At the r²SCAN level, NbCo4Ag (F-43m) shows a lattice constant a of 6.758 Å.
According to r²SCAN, Ga3Al3As5Sb (Pm) has a lattice constant a of 7.048 Å, a unit-cell parameter b of 4.069 Å and a unit cell dimension c of 9.966 Å.
According to HSE, ordered MgS₀.₂₅Te₀.₇₅ (Pmm2) has a lattice constant a of 4.424 Å, a unit-cell parameter b of 8.911 Å and a unit cell dimension c of 6.205 Å.
At the HSE level, Pb substituting for Ca in cubic antiperovskite Ca3GeO (Pm-3m) (1 in 21) shows a lattice constant a of 4.732 Å, a ⟨d_NN⟩ (dopant site, 2-fold coordination) of 2.549 Å and a relative change in volume per atom of 0.952 %.
According to HSE, calcium pyroniobate (C2/m) has a lattice constant a of 6.749 Å, a unit-cell parameter b of 9.695 Å, a unit cell dimension c of 5.482 Å, a calculated density of 3.567 g/cm³, an average nearest-neighbor distance ⟨d_NN⟩ of 1.930 Å and a β (conventional cell) of 101.1 °. When Ca2Nb2O7 (phase not stated) is measured, the density is 4.39 g/cm³.
At the r²SCAN level, the point defect Fe_Mn in Al₈Mn₄Y (I4/mmm) (12.5% Fe) shows a lattice constant a of 8.816 Å, a unit cell dimension c of 5.168 Å and a relative change in volume per atom of 7.513 %.
According to r²SCAN, Au substituting for Ru in RuNi3Al4 (Cmmm) (1 in 4) has a lattice constant a of 5.779 Å, a unit-cell parameter b of 8.285 Å, a unit cell dimension c of 4.124 Å, a ⟨d_NN⟩ (dopant site, 14-fold coordination) of 2.726 Å and a relative change in volume per atom of 1.340 %.
According to r²SCAN, C₇Hf₆Nb (R3̄m) has a lattice constant a of 3.263 Å and a unit cell dimension c of 55.99 Å.